DFT results

- Cs₂MnAs₂ (space group Ibam, #72): DFT (r2SCAN) (remark: the magnetic order is undecided) net spin moment 0.6 μ_B/atom
- SnTe3 (space group P4/mmm): r2SCAN+rVV10 net spin moment 0.0 μ_B/atom
- In₂GeTe (space group I4̄2d, #122): r2SCANh net spin moment 0.0 μ_B/atom
- Ca₂BiMnO₆ (space group P2₁/c, #14): DFT (r2SCAN) net spin moment 0.0 μ_B/atom
- KNaLaNbO₅ (space group P4/nmm, #129): DFT (r2SCAN) net spin moment 0.0 μ_B/atom
- Na₂Au₃Ga₅ (space group Cmc2₁, #36): DFT (r2SCAN) net spin moment 0.0 μ_B/atom
- BaCd2O3 (space group Pmmn): DFT (r2SCAN) net spin moment 0.0 μ_B/atom
- Ag8Mg3PtGa4F28 (space group P1): DFT (r2SCAN) net spin moment 0.0 μ_B/atom
- ScIr6Si4 (space group P-6m2): DFT (r2SCAN) net spin moment 0.0 μ_B/atom
- MoSb2Se (space group P21/c): r2SCAN+rVV10 net spin moment 0.0 μ_B/atom
- Bi₄As₂Te₃ (space group P3̄m1, #164): HSE06+D3 net spin moment 0.0 μ_B/atom
- Li₂CaSiO₄ (space group Pmn2₁, #31): r2SCAN+rVV10 net spin moment 0.0 μ_B/atom
- MnGa₂F₆ (space group C2/c, #15): DFT (r2SCAN) net spin moment 0.0 μ_B/atom
- Y₂ZnSi₃ (space group Fddd, #70): DFT (r2SCAN) net spin moment 0.0 μ_B/atom
- YTa(PO₄)₂(SO₄) (space group Cc, #9): DFT (r2SCAN) net spin moment 0.0 μ_B/atom
- AuSc₁₆Mo₇O₄₈ (space group Fmmm, #69): DFT (r2SCAN) (remark: the magnetic order is undecided) net spin moment 0.0 μ_B/atom
- BaEuN₂ (space group C2/m, #12): r2SCAN+rVV10 net spin moment 1.6 μ_B/atom
- Pd5InSe2 (space group I4/mmm): rev-vdW-DF2 net spin moment 0.0 μ_B/atom
- La₄MgMo₂O₁₂ (space group P1̄, #2): r2SCAN+U net spin moment 0.0 μ_B/atom
- SrAgP (space group P6₃/mmc, #194): DFT (r2SCAN) net spin moment 0.0 μ_B/atom
- Pd₄AgAu₃ (space group I4/mmm, #139): DFT (r2SCAN) net spin moment 0.0 μ_B/atom
- PrInO₃ perovskite: DFT (r2SCAN) (remark: 4f moments left out) net spin moment 0.0 μ_B/atom
- BaCu₃Ga₂ (space group Cmcm, #63): DFT (r2SCAN) net spin moment 0.0 μ_B/atom
- jacobsite (MnFe₂O₄): r2SCAN+U net spin moment 0.7 μ_B/atom [experimental value: saturation moment per atom 0.657 μB (spinel, 0 K)]